rhombohedral BiSbTe₃ [R3m] (at 8 gigapascals) was studied in r2SCAN, where its calculated band gap equals 0.00 eV.

Within SevenNet-0 (machine-learned potential), tetragonal AlMn₂ErAs [I4mm] is found to have a G_VRH of 27.89 GPa, a VRH-averaged elastic modulus E of 75.55 GPa, a second-order elastic constant C11 of 105.3 GPa, a second-order elastic constant C12 of 89.73 GPa, a second-order elastic constant C13 of 61.53 GPa and a second-order elastic constant C33 of 143.1 GPa.